DFT results

1. dimer-reconstructed clean (100) surface of germanium, p(2×2) with buckled dimers, etch step (*Ge)2(*GeF)GeF → the surface without it + GeF2(g) (GeF2 leaving, with its neighbour's F; once the site has reacted with 1 F2), cell area 1.28 nm²: rev-vdW-DF2//r2SCAN+rVV10 (remark: r2SCAN+rVV10 missed its lab check on barriers; a lower path may exist; for the first to leave a perfect terrace; it's only for a move to another site; the saddle may be that of another motion) Ea,overall (largest rise from any state to a later one, incl. desorption) 2.37 eV
2. gas-phase reaction BiMe2(NHtBu) → BiMe2 + NHtBu: ωB97M(2)//PBE0-D3(BJ) (remark: not checked against measurements) ΔH_diss(298 K) of the bond 218.7 kJ mol⁻¹